DFT results

revPBE predicts that Nb2WVO8 (C2/m) ((100)-plane biaxial strain: +1.6%) (remark: not the ground state) has an electronic DOS in a window of about ±0.4 eV centered on the Fermi energy of 0.557 states/eV per atom, a spin polarization around the Fermi energy of 12.62 % and a maximum spin magnetic moment on a single atom of 1.970 Bohr magnetons.